Computed values

When cobalt carbonate (CoCO3) (R-3c) (+3% strain along [0001], no Poisson relaxation) is calculated with DFT (PBE), the min. optical phonon freq. at Γ (imag. as negative) is 152.0 cm⁻¹.
When La2Sn (P63/mmc) (on the lattice of La2Pb) is calculated with PET-OMat-S (machine-learned potential), the min. optical phonon freq. at Γ (imag. as negative) is 58.04 cm⁻¹.
We ran MACE-MPA-0 (machine-learned potential) on ScPb2TaSe6 (Fm-3m) and found that its min. optical phonon freq. at Γ (imag. as negative) is -101.5 cm⁻¹.
We ran DFT (PBEsol) on InScO2 (P63/mmc) (remark: doubtful: the k-mesh, or the interpolation on it, may be too coarse) and found that its min. optical phonon freq. at Γ (imag. as negative) is -116.2 cm⁻¹.
When α-alane (aluminum hydride) (uniaxially strained by -2% along [0001]) is calculated with r2SCAN meta-GGA, the min. optical phonon freq. at Γ (imag. as negative) is 328.7 cm⁻¹.
We ran DFT-LDA on ZrSe2 (P-3m1) (+2% uniaxial strain along [1-100], other dimensions held) and found that its min. optical phonon freq. at Γ (imag. as negative) is 105.3 cm⁻¹.
When Sr2ScNbO6 (I4/m) is calculated with SevenNet-l3i5 (machine-learned potential), the min. optical phonon freq. at Γ (imag. as negative) is -67.39 cm⁻¹.
We ran DFT-LDA on a 2D sheet of ordered In0.5Ga0.5Se (+2.25% in-plane biaxial strain) and found that its min. optical phonon freq. at Γ (imag. as negative) is 45.73 cm⁻¹.
When LiGaOTe (P3m1) is calculated with SevenNet-l3i5 (machine-learned potential), the min. optical phonon freq. at Γ (imag. as negative) is -70.01 cm⁻¹.
We ran SevenNet-0 (machine-learned potential) on Pb3ZrTi2O9 (P4mm) and found that its min. optical phonon freq. at Γ (imag. as negative) is 29.21 cm⁻¹.
When Sr2HfSnO6 (I4/m) (uniaxially strained by -1% along [110]) is calculated with SevenNet-0+D3(BJ) (machine-learned potential), the min. optical phonon freq. at Γ (imag. as negative) is -79.49 cm⁻¹.
We ran SevenNet-0 (machine-learned potential) on HfWO5 (Pmc21) and found that its min. optical phonon freq. at Γ (imag. as negative) is 31.32 cm⁻¹.
We ran r2SCAN meta-GGA on cubic cadmium zirconate and found that its min. optical phonon freq. at Γ (imag. as negative) is -224.5 cm⁻¹.
When PdPtCl4 (Pc) is calculated with DFT (PBEsol), the min. optical phonon freq. at Γ (imag. as negative) is 37.78 cm⁻¹.
When ScCuSTe (Pmm2) (-3% strain along [001], no Poisson relaxation) is calculated with DFT (PBEsol), the min. optical phonon freq. at Γ (imag. as negative) is 86.34 cm⁻¹.
When cubic MgPb2TeO6 (biaxially strained by +1% in the (001) plane) is calculated with DFT (PBE), the min. optical phonon freq. at Γ (imag. as negative) is -118.0 cm⁻¹.
When CrTaC2 (P4/mmm) is calculated with PET-OMat-S (machine-learned potential), the min. optical phonon freq. at Γ (imag. as negative) is 109.8 cm⁻¹.
When Ti2Nb5 (C2/m) is calculated with MACE-MPA-0 (machine-learned potential), the min. optical phonon freq. at Γ (imag. as negative) is 62.80 cm⁻¹.
We ran DFT (PBE) on ScInN2 (R-3m) (+2% biaxial strain in the (0001) plane) and found that its min. optical phonon freq. at Γ (imag. as negative) is 115.9 cm⁻¹ and its average high-frequency dielectric constant is 9.560.
We ran DFT (PBE) on magnesium titanate (MgTiO3) (P4mm) and found that its min. optical phonon freq. at Γ (imag. as negative) is 100.2 cm⁻¹, its average high-frequency dielectric constant is 3.996, its n_∞ (orientational average) is 1.999 and its Δn (n_e − n_o) is -0.070. Measurements on MgTiO3 (geikielite (hexagonal), R-3) find a refractive index of 2.19 (mean index).
We ran DFT (PBE) on HfSnO4 (P-4m2) and found that its min. optical phonon freq. at Γ (imag. as negative) is 40.99 cm⁻¹.
We ran PET-OMAD-S (machine-learned potential) on ordered Hg0.5Zn0.5Te (R3m) and found that its min. optical phonon freq. at Γ (imag. as negative) is 25.16 cm⁻¹.
When tetragonal PbTiO3 (P4mm) is calculated with DFT (PBEsol), the min. optical phonon freq. at Γ (imag. as negative) is 89.13 cm⁻¹, the average high-frequency dielectric constant is 7.194, the n_∞ (orientational average) is 2.682 and the Δn (n_e − n_o) is -0.110. Measurements on PbTiO3 (P4mm) find an electronic permittivity of 6.25 and a refractive index of 2.75 (tetragonal, at 589 nm).
We ran PET-OMAD-S (machine-learned potential) on WNi2Al (Fm-3m) (under an applied pressure of 4 GPa) and found that its min. optical phonon freq. at Γ (imag. as negative) is 147.6 cm⁻¹.